{"compound": "tetragonal NiPdGe(111) slab", "space_group": "P4/nmm", "method": "PET-MAD", "E_ads(H2, molecular) (MLIP energies and geometries) [eV]": -0.50}